DFT results

Crystal & Case & Method & Remark & Result \\
\hline
bare W(110) & one impact of a neutral 50 eV Ar atom, incident along the normal, on a line that passes 1.57 Å from W at the top and 1.69 Å from W at the top, slab at 0 K & r2SCAN molecular dynamics & one trajectory, not a mean & kinetic energy of the scattered Ar 13.42 eV; scattered Ar energy normalized to its incident energy 26.8 %; exit angle of the scattered Ar from the surface normal 7 degrees; angular deflection of the scattered argon from its initial direction 173 degrees \\
α-cristobalite SiO2(101) with 4.9 single silanols per nm², after adding 2.5 HCl per nm² & one impact of a neutral 25 eV Ar atom, incident along the normal, on a line that passes 1.64 Å from O 0.3 Å below the top and 1.97 Å from H at the top, slab at 0 K & r2SCAN molecular dynamics & not checked against measurements; the total energy wasn't well conserved; one trajectory, not a mean & kinetic energy of the scattered Ar 0.62 eV; scattered Ar energy normalized to its incident energy 2.5 % \\
clean amorphous Al$_2$O$_3$ surface & one impact of a neutral 15 eV Ar atom, normal incidence (polar angle 0°), impact parameter 0.1 Å to the highest atom (O), 0.10 Å to top O and 1.49 Å to Al 0.5 Å below the top, slab temperature 0 K & r2SCAN molecular dynamics & not checked against measurements; the total energy wasn't well conserved; one trajectory, not a mean; a learned potential made the glass & kinetic energy of the scattered Ar 0.15 eV; scattered Ar energy normalized to its incident energy 1.0 % \\
self-supported h-BN sheet one atomic layer thick & one impact of a neutral 25 eV Ar atom, incident along the normal, aimed at a point 0.1 Å from the highest B atom, on a line that passes 0.10 Å from B at the top and 1.38 Å from N at the top, slab at 0 K & r2SCAN molecular dynamics & not checked against measurements; one trajectory, not a mean & kinetic energy of the scattered Ar 0.83 eV; scattered Ar energy normalized to its incident energy 3.3 %; exit angle of the scattered Ar from the surface normal 1 degrees; angular deflection of the scattered argon from its initial direction 179 degrees \\
single-layer MoS$_2$ nanosheet & one impact of a neutral 50 eV Ar atom, incidence angle 75° from the surface normal, impact parameters 1.18 and 0.63 Å to two top-layer S atoms, slab at 0 K & r2SCAN molecular dynamics & not checked against measurements; one trajectory, not a mean & kinetic energy of the scattered Ar 45.22 eV; scattered Ar energy normalized to its incident energy 90.4 %; exit angle of the scattered Ar from the surface normal 73 degrees; angular deflection of the scattered argon from its initial direction 32 degrees \\